- Ti6InBi in P-6m2: PBEsol (remark: doubtful: the cell and its end members may not have kept one structure) energy of mixing ΔE_mix (reference states: Ti3In and Ti3Bi, both in space group P63/mmc) -7.009 meV/atom